| Compound | System | Functional | Remark | Ta-H bond distance [Å] | min. Ta-Ta bond distance [Å] | Longest Ta-Ta bond distance [Å] | d(Ta–N_ads) [Å] |
|---|---|---|---|---|---|---|---|
| bare Ta(110) | surface Ta atom (bonded to H and 10 Ta, and to N of the adsorbate; 0.1 Å above the adsorbate-free surface's top heavy atom) beside reacted SiMe2(NMe2)2 (split into C4H12NSi (on Ta), C2H5N (on Ta) and H (on Ta)), coverage 0.81 per nm² | r²SCAN+rVV10 | other products may be lower | 2.02 | 2.82 | 3.43 | 2.19 |